Computed values

3-atom Ru cluster on the TiN(111) surface terminated with a monolayer of O substituting for the next N layer, unreacted with the surface; GGA-PBEsol (remark: the same calculation in r2SCAN+rVV10 missed its lab check; its magnetic state differs between methods; an idealized termination); energy of the heaped or upright form less the flat-lying form 0.04 eV
Sn_3 cluster on hydroxylated α-Al2O3(0001) with 15.3 bridging OH groups per nm², unreacted with the surface; r²SCAN+rVV10 (remark: this method missed its lab check; may include a change of the surface itself; the flat form isn't level); energy of the heaped or upright form less the flat-lying form 0.09 eV